Computed values

DFT (r2SCAN) predicts that ZrSnSi2CGe3 in Cm has an average first-shell bond length around the Zr site of 2.236 Å.

hybrid DFT (HSE06) predicts that LiFeZr2O6 (lithium iron zirconium oxide) in R3 (remark: doubtful: the result may have an error that comes from the set-up or the analysis) has an average first-shell bond length around the Zr site of 2.074 Å.

DFT (PBEsol) predicts that the Zr-W compound Zr2W in C2/m has an average first-shell bond length around the Zr site of 3.151 Å.